DFT results

formula & space group & method & net spin moment [μB/atom] \\
\hline
BaAl2O4 & P-31m & r²SCANh & 0.00 \\
LaWB4 & Cmmm & DFT (r2SCAN) & 0.00 \\
Zr2Ge & I4/mmm, tetragonal & DFT (PBEsol) & 0.00 \\
Nb2Ge & Cmce, orthorhombic & DFT (r2SCAN) & 0.00 \\